Task: estimate the HSE06 result for Sb vacancy in SrMgSbF (space group P4/nmm).
Answer: (2+/1+) double donor level above the valence band 0.21 eV, (2+/1+) double donor level below the conduction band 1.47 eV, (1+/0) donor level above the valence band 1.51 eV and (1+/0) donor level below the conduction band 0.17 eV

Q: What does r2SCAN give for a (111)-oriented surface of L12 ScPt3 (outermost layer ScPt3, subsurface ScPt3)?
A: The outward displacement of the outermost Sc atoms relative to the slab centre is 0.01 angstrom and the outward displacement of the outermost Pt atoms relative to the slab centre is -0.03 angstrom.

Q: What does r2SCAN with HSE06 band edges give for Mg on Na's site in Na5Hf2F13 (space group C2/m) (site 4i at 0.16 0 0.43) (remark: further charges may be stable)?
A: The zero-phonon line energy E_ZPL for capture of a hole by the defect with charge 0 is 6.92 eV, the E_rel (h⁺ capture at q = 0) is 1.51 eV, the ⟨ħω⟩ (h⁺ capture, initial q = 0) is 56 meV, the Huang–Rhys factor (lower bound) for hole capture in the 0 charge state is 26.8, the classical activation energy for non-radiative capture of a hole by the defect with charge 0 is 4.82 eV and the emission peak energy for radiative hole capture in charge state 0 is 5.40 eV.

Task: estimate the r2SCAN result for a dilute As solute in rock-salt TiC (space group Fm-3m) (remark: it replaces C; with a chemical potential of -0.93 eV for the replaced atom).
Answer: solution energy relative to the elemental solute 1.43 eV

Task: estimate the r2SCAN+rVV10 result for a (101)-oriented surface of tetragonal Ba4P2O (space group I4/mmm) (outermost layer a half layer of BaO, subsurface Ba).
Answer: outward displacement of the outermost Ba atoms relative to the slab centre -0.05 angstrom and outward displacement of the outermost O atoms relative to the slab centre -0.14 angstrom

Q: What does r2SCAN+rVV10 with HSE06 band edges give for an oxygen vacancy in orthorhombic C8H6Cl2O4 (space group Pnma) (site 8d at 0.1 0.1 0.12, in equilibrium with the phases into which the crystal would decompose) (remark: Its formation energy is below zero at every Fermi level, so either the crystal takes up this defect in bulk, or a competing phase that would limit it isn't listed)?
A: The formation energy with the Fermi level at midgap is -0.79 eV.

Task: estimate the r2SCAN+U result for a (10-1)-oriented surface of monoclinic Ga2V2O7 (space group C2/c) (outermost layer 2 O, subsurface V (out of GaV), Ga (out of GaV) and O).
Answer: directionally averaged tensile surface stress 0.3 N/m

Task: estimate the r2SCAN with HSE06 band edges result for an oxygen vacancy in trigonal KPa(AsO4)2 (space group P-3m1) (site 2d at 1/3 2/3 0.01) (remark: further charges may be stable; The perfect crystal gains by a distortion that a defect or a carrier set off in another calculation, so it is probably unstable at 0 K, and these numbers are for the undistorted form; Its formation energy is below zero at every Fermi level, so either the crystal takes up this defect in bulk, or a competing phase that would limit it isn't listed).
Answer: no-phonon line energy for electron trapping by the defect in charge state +1 3.41 eV, lattice relaxation energy for electron capture by the +1 charge state 1.29 eV, average phonon energy for electron capture in charge state +1 79 meV, Huang–Rhys factor (lower bound) for electron capture in the +1 charge state 16.3, classical NMP barrier (e⁻ capture, initial charge state +1) 0.88 eV and free-to-bound emission peak (radiative electron capture, initial q = +1) 2.12 eV

Task: estimate the r2SCAN with HSE06 band edges result for a hydrogen interstitial defect in tetragonal ordered Ba0.5Sr0.5CuSeF (space group P4mm).
Answer: (1+/0) donor level above the valence band 0.95 eV and (1+/0) donor level below the conduction band 1.58 eV

Task: estimate the r2SCAN result for a (101)-oriented surface of tetragonal NiPt (space group I41/amd) (outermost layer Ni, subsurface Pt).
Answer: local magnetic moment of the topmost Ni atoms 1.14 μ_B and local magnetic moment of the topmost Pt atoms 0.38 μ_B

Q: What does r2SCAN with HSE06 band edges give for a magnesium vacancy in monoclinic Mg2TaN3 (space group C2/m) (site 2d at 0 0.5 0.5)?
A: The (4+/2−) transition level above the valence band is 0.49 eV and the (4+/2−) transition level below the conduction band is 1.64 eV.

Task: estimate the r2SCAN+rVV10 result for monoclinic HfS2Cl2 (space group C2/m).
Answer: formation enthalpy -1.63 eV atom⁻¹

Task: estimate the r2SCAN+rVV10 with HSE06 band edges result for a nitrogen substitutional on sulfur in monoclinic YSbS3 (space group P21/m) (site 2e at 0.46 0.25 0.33).
Answer: (2+/1+) double donor level above the valence band 0.13 eV, (2+/1+) double donor level below the conduction band 1.25 eV, (1+/1−) transition level above the valence band 0.30 eV and (1+/1−) transition level below the conduction band 1.08 eV

Q: What does HSE06 give for a (10-1)-oriented surface of monoclinic NaNbO2F2 (space group P21/c) (outermost layer a half layer of F, subsurface a half layer of F and O, from the bulk band edges)?
A: The ionisation energy is 9.50 eV.

Q: What does PBE0 give for a calcium substitutional on zirconium complexed with a calcium substitutional on zirconium in monoclinic ZrO2 (space group P21/c) (remark: the host may rearrange around Ca_Zr–Ca_Zr(-1); the host may rearrange around Ca_Zr–Ca_Zr(-2))?
A: The (1−/2−) double acceptor level above the valence band is 1.55 eV.

Q: What does DD-RSH-CAM give for a strontium vacancy in tetragonal BaSr2GaO4F (space group I4/mcm)?
A: The (1+/1−) transition level above the valence band is 1.75 eV, the (1+/1−) transition level below the conduction band is 5.67 eV, the (1−/2−) double acceptor level above the valence band is 2.48 eV and the (1−/2−) double acceptor level below the conduction band is 4.95 eV.